Computed values

| formula | theory | remark | result |
|---|---|---|---|
| gas-phase reaction Cr(CO)5(SMe2) → Cr(CO)5 + Me2S | ωB97M(2)//PBE0-D3(BJ) | this method missed its lab check | bond dissociation energy at 298 K (as an enthalpy) 159.9 kJ mol⁻¹ |
| gas-phase reaction Al(NH2)2(NMe2) → Al(NH2)(NMe2) + NH2 | ωB97M-V//PBE0-D3(BJ) | not checked against measurements | bond dissociation energy at 298 K (as an enthalpy) 458.9 kJ mol⁻¹; ΔrG (298 K, 1 bar) 411 kJ mol⁻¹; ΔrG (500 K, 1 bar) 379 kJ mol⁻¹; ΔrG (700 K, 1 bar) 347 kJ mol⁻¹ |
| gas-phase reaction AlMe2(nPr) → AlMe2 + nPr | ωB97M-V//PBE0-D3(BJ) | not checked against measurements | bond dissociation energy at 298 K (as an enthalpy) 335.1 kJ mol⁻¹; ΔrG (298 K, 1 bar) 283 kJ mol⁻¹; ΔrG (500 K, 1 bar) 246 kJ mol⁻¹; ΔrG (700 K, 1 bar) 210 kJ mol⁻¹ |
| the gas-phase reaction ZnEt2 → ZnEt + Et | ωB97M(2)//PBE0-D3(BJ) | the same calculation in ωB97M-V missed its lab check | bond dissociation energy at 298 K (as an enthalpy) 283.2 kJ mol⁻¹ |
| gas-phase reaction WCl5(OiPr) → WCl4(OiPr) + Cl | r²SCAN-D4//PBE0-D3(BJ) | - | bond dissociation energy at 298 K (as an enthalpy) 256.3 kJ mol⁻¹ |
| gas-phase reaction ZnCl2(PMe3) → ZnCl2 + PMe3 | r²SCAN-D4//PBE0-D3(BJ) | not checked against measurements | bond dissociation energy at 298 K (as an enthalpy) 105.7 kJ mol⁻¹ |
| gas-phase reaction Si(iBu)(NMe2)3 → Si(NMe2)3 + iBu | PBE0-D3(BJ) | - | bond dissociation energy at 298 K (as an enthalpy) 352.9 kJ mol⁻¹; reaction entropy at a temperature of 298 K and a pressure of 1 bar 226 J/(mol K) |
| gas-phase reaction SnCl3(OSiMe3) → SnCl3 + OSiMe3 | PBE0-D3(BJ) | not checked against measurements | bond dissociation energy at 298 K (as an enthalpy) 360.0 kJ mol⁻¹; reaction entropy at a temperature of 298 K and a pressure of 1 bar 183 J/(mol K) |
| gas-phase reaction Fe(CO)3 → Fe(CO)2 + CO | PBE0-D3(BJ) | this method missed its lab check | bond dissociation energy at 298 K (as an enthalpy) 145.3 kJ mol⁻¹; reaction entropy at a temperature of 298 K and a pressure of 1 bar 141 J/(mol K) |
| gas-phase reaction Ti(NCO)4 → Ti(NCO)3 + NCO | ωB97M-V//PBE0-D3(BJ) | not checked against measurements; unsure, as CCSD(T) disagrees | bond dissociation energy at 298 K (as an enthalpy) 377.0 kJ mol⁻¹; ΔrG (298 K, 1 bar) 323 kJ mol⁻¹; ΔrG (500 K, 1 bar) 284 kJ mol⁻¹; ΔrG (700 K, 1 bar) 246 kJ mol⁻¹ |
| the gas-phase reaction GeH2Br2 → GeH2Br + Br | PBE0-D3(BJ) | - | bond dissociation energy at 298 K (as an enthalpy) 331.3 kJ mol⁻¹; reaction entropy at a temperature of 298 K and a pressure of 1 bar 139 J/(mol K) |
| the gas-phase reaction Ta(NtBu)(OEt)3 → Ta(NtBu)(OEt)2 + OEt | CCSD(T)//PBE0-D3(BJ) | not checked against measurements | bond dissociation energy at 298 K (as an enthalpy) 480.5 kJ mol⁻¹ |
| gas-phase reaction InH2(SiH3) → InH2 + SiH3 | ωB97M(2)//PBE0-D3(BJ) | not checked against measurements | bond dissociation energy at 298 K (as an enthalpy) 264.5 kJ mol⁻¹ |
| gas-phase reaction SiBr(NMe2)3 → Si(NMe2)3 + Br | PBE0-D3(BJ) | - | bond dissociation energy at 298 K (as an enthalpy) 415.0 kJ mol⁻¹; reaction entropy at a temperature of 298 K and a pressure of 1 bar 138 J/(mol K) |
| gas-phase reaction TaF4(NHtBu) → TaF4 + NHtBu | ωB97M(2)//PBE0-D3(BJ) | not checked against measurements | bond dissociation energy at 298 K (as an enthalpy) 395.1 kJ mol⁻¹ |
| gas-phase reaction RuI → Ru + I | ωB97M(2)//PBE0-D3(BJ) | not checked against measurements; spin-orbit coupling is treated only roughly | bond dissociation energy at 298 K (as an enthalpy) 258.1 kJ mol⁻¹ |